According to r2SCAN on r2SCAN+rVV10 geometries, a surface Hf atom (bonded to 4 F and 4 O, and to N of the adsorbate; 2.5 Å below the adsorbate-free surface's top heavy atom) beside intact adsorbed benzotriazole on HfO2(-111) (monoclinic, fluorinated, F coverage 18.3 nm⁻²) (coverage 0.76 × 10¹⁴ cm⁻²) (remark: the surface is metastable, as it has a lower form; a bond of the surface opens) has a net Bader charge of the hafnium atom in the ground state of 2.73 e and a Bader charge of Hf with the core hole (hole charge included) of 2.87 e.